{"compound": "MgRuSn4", "space_group": "I4/mcm", "method": "r²SCAN", "occupied Ru d-state mismatch relative to palladium [eV]": 0.56}